r²SCAN+U run on Sr₃TiNb₂O₉ (strontium titanium niobium oxide) in P3̄m1, trigonal finished: ρλ product along the least favorable axis = 19.0 ×10⁻¹⁶ Ω m², transport spin polarization = 5 %
r2SCAN run on La₃Au₄Ge₄ (lanthanum gold germanide) in C2/m, monoclinic finished: ρλ product along the least favorable axis = 55.0 ×10⁻¹⁶ Ω m²
r2SCAN run on BaNi3Ga2 in C2/m finished: ρλ product along the least favorable axis = 53.9 ×10⁻¹⁶ Ω m²
r2SCAN run on Mg₂PtCu intermetallic in Pmmm, orthorhombic finished: ρλ product along the least favorable axis = 12.4 ×10⁻¹⁶ Ω m²
r2SCAN run on SrLaAl intermetallic in P6₃/mmc, hexagonal finished: ρλ product along the least favorable axis = 129 ×10⁻¹⁶ Ω m²
r²SCAN+rVV10 run on Ag₃Bi₂SnTe₆ (silver bismuth tin telluride) in C2/m, monoclinic finished: ρλ product along the least favorable axis = 52.8 ×10⁻¹⁶ Ω m²
r2SCAN run on Sc₃TaCo₄ intermetallic in Pmmm, orthorhombic finished: ρλ product along the least favorable axis = 29.2 ×10⁻¹⁶ Ω m², transport spin polarization = 54 %
r2SCAN run on DyAuIn intermetallic in P6̄2m, hexagonal finished: ρλ product along the least favorable axis = 76.3 ×10⁻¹⁶ Ω m²
r2SCAN run on La2Au4GeSi3 in P-4m2 finished: ρλ product along the least favorable axis = 36.5 ×10⁻¹⁶ Ω m²
r2SCAN run on Sc₂MgAu₄Ga intermetallic in R3̄m, rhombohedral finished: ρλ product along the least favorable axis = 16.2 ×10⁻¹⁶ Ω m²
r2SCAN run on La₃CuAl intermetallic in C2/m, monoclinic finished: ρλ product along the least favorable axis = 30.2 ×10⁻¹⁶ Ω m²
r2SCAN run on ZrNi₂Al₅ intermetallic in I4/mmm, tetragonal finished: ρλ product along the least favorable axis = 33.3 ×10⁻¹⁶ Ω m²
r2SCAN run on Hf2PdZnGe2 in Pmc21 finished: ρλ product along the least favorable axis = 22.7 ×10⁻¹⁶ Ω m²
r2SCAN run on HfNiRhIr intermetallic in Pmmm, orthorhombic finished: ρλ product along the least favorable axis = 12.0 ×10⁻¹⁶ Ω m², transport spin polarization = -9 %
r2SCAN run on LaNbSn3 in P63/mmc finished: ρλ product along the least favorable axis = 43.8 ×10⁻¹⁶ Ω m²
r2SCAN run on La₂Ga₃Sn₃ intermetallic in Pmmm, orthorhombic finished: ρλ product along the least favorable axis = 19.3 ×10⁻¹⁶ Ω m²